First-principles data

* Ga4AlB3Sb8 in Pmm2, #25: r²SCAN0 calculated smallest direct gap 1.131 eV
* Ruddlesden-Popper Ba2SnO4: DD-RSH-CAM calculated bandgap energy 5.63 eV
* Zr8Co2N in C2/m, +2.4% uniaxial strain along [010]: SevenNet-0 (machine-learned potential) strain energy per atom 2.500 meV/atom, σ (uniaxial, tension positive) 1.743 GPa
* Co2Pd2Fe3 in I4mm, #107: PBEsol+DMFT largest long-lived d-shell local moment in the paramagnetic state 2.489 Bohr magnetons, largest instantaneous d-shell magnetic moment 2.739 Bohr magnetons
* C12H10Br2ZnN2O4 in P-1: vdW-DF3-opt1 calculated bandgap energy 1.74 eV
* TiCu6Al5 in Cmmm: DFT (PBEsol) lowest Γ-point phonon frequency excluding acoustic modes (imaginary reported as negative) 33.78 cm^-1
* ZrNbCoSi2 in I-4m2, #119: DFT (LDA) (remark: doubtful: it includes the strain energy of another functional's geometry) E_f -0.49 eV atom⁻¹
* LuAgSe2 in P-421m: DFT (r2SCAN) elastic tensor component C13 50.52 GPa, elastic tensor component C33 91.61 GPa, elastic tensor component C44 32.98 GPa, Poisson's ratio ν_H in the Hill approximation 0.297, longitudinal sound velocity v_l (polycrystalline) 3.713 km s⁻¹, transverse elastic wave velocity in the polycrystal 1.994 km s⁻¹
* AlBi2Se4 in R-3m, #166, on the lattice of InBi2Se4: r²SCAN+rVV10 calculated bandgap energy 0.00 eV
* ordered AlSe0.5S0.5 in Cm, #8: rev-vdW-DF2 compression modulus 23 GPa
* TaNiB in Cmcm, at 8 GPa: r²SCAN+rVV10 density of states N(E) averaged over approximately E_F ± 0.2 eV 0.313 states/eV per atom
* RhCu2Al4 in C2/m, #12: DFT (r2SCAN) mean atomic volume 13.8 Å^3/atom
* Ca2ScBiSn2O9 in Cmmm: DFT (r2SCAN) (remark: doubtful) directional harmonic mean hole mass ⟨1/m_h*⟩⁻¹ 1.318 m₀
* 2H-MoTe2 in P63/mmc, -0.75% biaxial strain in the (11-20) plane: hybrid DFT (HSE06) calculated bandgap energy 1.14 eV; vs measured: unstrained MoTe2 (2H, P63/mmc): band gap = 1.0 eV (bulk, indirect)
* Mn2Mo in C2/m: SevenNet-l3i5 (machine-learned potential) shear modulus (VRH average) 50.22 GPa, modulus of elasticity (Hill average) 137.1 GPa, Poisson's ratio ν_H in the Hill approximation 0.365, longitudinal sound velocity v_l (polycrystalline) 5.112 km s⁻¹, transverse elastic wave velocity in the polycrystal 2.356 km s⁻¹, θ_D from the mean sound velocity 339.7 K
* NbCo7 in Fm-3m, #225: DFT (PBEsol) density of states N(E) averaged over approximately E_F ± 0.2 eV 1.124 states/eV per atom, spin polarization near the Fermi level -47.53 %, largest local magnetic moment (spin contribution) 1.781 Bohr magnetons
* ordered Hg0.5Cd0.5Te in R3m, #160, on the lattice of PbCdTe2: DFT (r2SCAN) ⟨d_NN⟩ 2.838 Å, average of the 4 shortest interatomic distances from the Hg site 3.007 Å
* Ti6TlInN2 in P4/mmm: vdW-DF2 mean atomic volume 15.8 Å^3/atom
* SrNiCl6 in R-3: DFT (r2SCAN) elastic tensor component C33 50.60 GPa, elastic tensor component C44 12.90 GPa, Poisson's ratio ν_H in the Hill approximation 0.365, longitudinal sound velocity v_l (polycrystalline) 3.616 km s⁻¹, transverse elastic wave velocity in the polycrystal 1.666 km s⁻¹, θ_D from the mean sound velocity 192.6 K
* CaBi2HfO6 in P-6m2, #187: DFT (r2SCAN) mean atomic volume 15.7 Å^3/atom
* MoW2Se3Te3 in P3m1, #156, at 4 GPa: r²SCAN+rVV10 density of states N(E) averaged over approximately E_F ± 0.2 eV 0.325 states/eV per atom
* PdMoO4 in P2/c, #13: DFT (PBEsol) E_f -1.40 eV atom⁻¹
* CsKNb2O6 in Amm2, #38: DFT (LDA) calculated bandgap energy 2.97 eV
* ScMn2B6 in Immm, #71, on the lattice of YMn2B6: DFT (PBEsol) density of states N(E) averaged over approximately E_F ± 0.2 eV 0.434 states/eV per atom, spin polarization near the Fermi level 12.88 %, largest local magnetic moment (spin contribution) 0.582 Bohr magnetons